First-principles data

At the r²SCAN+rVV10//rev-vdW-DF2 level, the reaction 20 CuAl2(s) + [Al(N(CH3)2)3]2(g) → 4 Al4C3(s) + 20 CuAl(s) + 6 AlN(s) + 18 H2(g) (remark: this method missed its lab check, putting depositions too far uphill) shows a reaction energy without zero-point or thermal corrections of -15.95 eV, a free energy of reaction, ΔGr, at 200 °C and a partial pressure of 1 bar for each gas of -27.90 eV, a free energy of reaction, ΔGr, at 300 °C and a partial pressure of 1 bar for each gas of -29.53 eV and a free energy of reaction, ΔGr, at 400 °C and a partial pressure of 1 bar for each gas of -31.19 eV.
At the B2GP-PLYP-D3(BJ)//ωB97X-D3(BJ) level, the splitting of a free MoOCl2 molecule into neutral MoCl2 and O fragments (remark: not checked against measurements) shows a bond strength (BDE, 0 K) of 6.89 eV.
According to ωB97M-V//ωB97X-D3(BJ), the oxo-transfer reaction Ni(CO)3 + N2O → NiO(CO)3 + N2 in the gas phase has a tunneling factor κ from the Eckart model at 100 °C for the triplet pathway's highest transition state of 1, a tunneling factor κ from the Eckart model at 200 °C for the triplet pathway's highest transition state of 1, a tunneling factor κ from the Eckart model at 300 °C for the triplet pathway's highest transition state of 1 and a tunneling factor κ from the Eckart model at 400 °C for the triplet pathway's highest transition state of 1.
According to HSE06 + one-dimensional multiphonon theory, a Mo(Si) center in 4H-silicon carbide (at the k site of Si, total magnetic moment 0 μ_B for q = +2 and 1 μ_B for q = +1) (remark: such values missed their lab check badly, and real capture can be far faster) has a direct non-radiative multiphonon capture cross-section for holes at 300 K, defect initially in charge state +1 of 2.9e-19 cm², a direct non-radiative multiphonon capture cross-section for holes at 150 K, defect initially in charge state +1 of 4.9e-20 cm², a direct non-radiative multiphonon capture cross-section for holes at 450 K, defect initially in charge state +1 of 6.8e-19 cm², a nonradiative hole capture coefficient at 300 K, direct multiphonon emission, for a centre initially in charge state +1 of 2.7e-12 cm³/s and an activation energy of the hole capture cross section near 300 K for charge state +1 of 0.06 eV.
At the r²SCAN with HSE06 band edges level, an As(i) center in cubic cadmium sulfide [F-43m, #216] (remark: a lower state may be missing) shows a (+/0) charge transition level above the VBM of 1.49 eV and a donor ionization energy (+/0) of 0.62 eV.
At the LC-ωPBE-D3(BJ)/SMD//B3LYP-D4 level, the aqueous oxidation of the Si-H bond of Si(AsH2)(SiH3)(OH)-H (a cluster model of silicon with arsenic) by peracetic acid (3 further explicit waters, etchant at 1 mol/L, one-step oxidation) (remark: this method missed its lab check; the change with temperature is unreliable) shows a base-10 logarithm of the per-bond Eyring rate in s⁻¹ at 80 °C and an etchant concentration of 1 mol L⁻¹ of -8.2.
According to LC-ωPBE-D3(BJ)/SMD//B3LYP-D4, the aqueous cleavage of the Si-O bond of Si(CH3)(OH)2-OSi(OH)3 (a cluster model of a low-k organosilicate) by HF2⁻ (3 further explicit waters, etchant at 1 mol/L, associative path) (remark: this method missed its lab check) has a Δ‡G at 25 °C (greatest increase from the reactants or any preceding local minimum) of 54.0 kJ mol⁻¹ and a base-10 logarithm of the per-bond Eyring rate in s⁻¹ at 25 °C and an etchant concentration of 1 mol L⁻¹ of 3.3.
At the r2SCAN level, Lu-doped wurtzite AlN with Lu on 33.3% of cation sites ((0001) film, +2% biaxial strain, one Al32Lu16N48 SQS) (remark: not checked against measurements) shows an open-circuit LA velocity along c, vL^D of 6.50 km/s.
At the r²SCAN+rVV10//rev-vdW-DF2 level, CH3C(CH)NCCH adsorbed on the Co/Si termination of CoSi(100) (remark: the same calculation in rev-vdW-DF2 missed its lab check; the slab's lower magnetic state isn't used) shows a formation energy (gas-phase references: CH4, NH3, H2) of 6.52 eV.
According to rev-vdW-DF2, As substituting for one Si atom at a depth of 4.2 Å in Si-terminated RhSi(011) (MnP structure) (b < a < c setting) has an As height above the topmost atoms of the clean surface of -4.21 angstrom, an As displacement from the ideal lattice site of 0.11 angstrom, a nearest-neighbor As–Rh distance of 2.45 angstrom, a nearest-neighbor As–Si distance of 2.73 angstrom, a partial charge on As from Bader analysis of 0.14 e and a maximum host-atom displacement of 0.17 angstrom.
According to HSE06, tetragonal (P42/nmc) ZrO2 co-doped with 12.5 at.% In and 12.5 at.% Ta (cation basis) (zero external stress, random alloy modelled by one Zr24In4Ta4O64 SQS) (remark: the same calculation in r2SCAN+rVV10 missed its lab check; the tetragonal cell is distorted, and is tetragonal only on average) has a one third of the trace of the static dielectric tensor at fixed strain of 47.9, a lowest principal static κ at fixed strain of 18.4, an intermediate principal static dielectric constant (strain-clamped) of 52.3 and a maximum principal value of the clamped static dielectric tensor (constant strain) of 72.9.
According to HSE06 ΔSCF on r²SCAN+rVV10 geometries, a surface O atom (bonded to H and Si, and to Hf of the adsorbate; level with the adsorbate-free surface's top heavy atom) beside the adsorbed product of the step Hf-O-H* + SiMe3(NMe2) → Hf-O-SiMe3* + HNMe2 (earlier: HfCl4 binds at O-H and loses Cl as HCl, then H2O replaces the grafted group's Cl with OH, releasing HCl (three times)) on α-cristobalite SiO2(101) with 4.9 single silanols per nm² (coverage 0.61 per nm²) (remark: its lab check passed, but had no case like this; the product may have lower forms) has a binding energy Eb of the oxygen 1s level with respect to the vacuum level of the surface without adsorbates (calibrated to one measured line) of 539.60 eV and an oxygen 1s core-electron binding energy shift (ΔCEBE) from the same level in the substrate of 1.64 eV.